First-principles data

## C2H6 adsorbed on Al/Ir-terminated IrAl(110)
detailed balance with unit sticking on rev-vdW-DF2 results
remark: this method missed its lab check on binding energies
log10(kd/s⁻¹) for desorption at 200 °C: 11.8
log10(kd/s⁻¹) for desorption at 300 °C: 12.1
log10(kd/s⁻¹) for desorption at 400 °C: 12.2

## gaseous Ru(NH3), name: ammineruthenium
r²SCAN-D4//ωB97X-D3(BJ) results
remark: the singlet is spin-contaminated, so the true gap may differ much; a ground state's spin is unsure
singlet energy relative to the quintet (without ZPE): 0.54 eV

## substrate-free ZrO2 film 6 cation layers thick, cut parallel to the (010) plane of the monoclinic P21/c crystal, 1 HCl adsorbed on each surface per 27 Å² cell
LDA on r²SCAN+rVV10 geometries results
remark: not checked against measurements
specific surface energy (mean of both faces, relative to the crystal and free HCl at 0 K): 0.6 J/m2
energy with respect to the bulk monoclinic (P21/c) phase and isolated HCl at 0 K: 173.8 meV per cation
E_ads per HCl on the clean slab (negative if exothermic): -1.600 eV

## amorphous In-Zn-O with In:Zn = 1:3, Zn atom (bonded to 4 O; to 3 O without the defect; 2.60 Å from the defect) at an O vacancy holding two H (charge +2; as one H on metal and a hydroxyl; the missing O was bonded to 2 In and 2 Zn; nearest metals Zn at 1.8 Å, Zn at 2.3 Å, In at 2.5 Å, In at 2.6 Å and Zn at 2.8 Å)
HSE06 on r²SCAN geometries results
remark: such values missed their lab check; a learned potential made the glass
⁶⁷Zn quadrupolar coupling constant C_Q: 40.2 MHz